Calculated properties

crystal; theory; minimum atom–atom distance between film and substrate [Å]; interface dipole potential [eV]
LaCu2(0001) (P6/mmm) on a potassium fluoride (100) (Fm-3m) substrate, coincidence cell 2; r²SCAN+rVV10; 2.25; 2.10
niobium digermanide (10-11) (P6_222) on a thallium iodide (010) (Cmcm) substrate; r²SCAN+rVV10; 2.88; 0.514
thorium(111) (Fm-3m) on a magnesium germanium arsenide (100) (I-42d) substrate; r²SCAN+rVV10; 2.90; -0.139
Hf5Ge3(10-10) (P6_3/mcm) on a cadmium diphosphide (100) (Pna2_1) substrate; r²SCAN+rVV10; 2.57; 0.246